When LiNi2Si2 (Pbcm, orthorhombic) is calculated with r²SCAN, the ΔEf is -0.46 eV/atom.
We ran r²SCAN+U on AgMn3O6 (C2/m, monoclinic) and found that its calculated smallest direct gap is 0.63 eV.
When Ni2Te (P-3m1, trigonal) (compare: mixture) is calculated with BEEF-vdW against the same mixture, the BEEF-vdW energy relative to the mixture of competing phases is -6 meV/atom.
When NiFeF6 (Fm-3m, cubic) is calculated with r²SCAN linear response, the spin-wave bandwidth (linear response) is 367 meV, the θCW (linear response) is 239 K and the mean-field Curie temperature from linear-response theory is 545 K.
We ran r²SCAN+D4 on PNH3Cl3 (P21/m, monoclinic) and found that its ΔEf is -0.64 eV/atom.
We ran r²SCAN on LuMg2Rh4Bi (R-3m, rhombohedral) and found that its volumetric mass density is 10.52 g/cm3, its cohesive energy (E_coh) is 4.56 eV/atom and its density of states at the Fermi energy is 0.42 per eV per atom.
When Rb2TiO3 (Cmcm, orthorhombic) is calculated with HSE06, the calculated smallest direct gap is 5.23 eV.
We ran DD-r²SCANH with spin-orbit coupling on spinel ZnGa2O4 (Fd-3m) and found that its calculated band-gap energy is 5.64 eV.
When CeGa (Cmcm, orthorhombic) is calculated with GGA-PBE, the calculated band-gap energy is 0.00 eV.
When elpasolite Cs2KFeF6 is calculated with HSE06, the calculated smallest direct gap is 6.39 eV.
When Al2Se3 (P31) is calculated with HSEsol, the calculated band-gap energy is 2.74 eV. Experiment gives Al2Se3 (defect wurtzite, P63mc) a band gap of 3.1 eV (300 K).
When CsAlTiO4 (F-43m, cubic) is calculated with GGA-PBE, the volumetric mass density is 3.17 g/cm3, the energy relative to competing phases is 11 meV/atom and the cohesive energy (E_coh) is 5.95 eV/atom.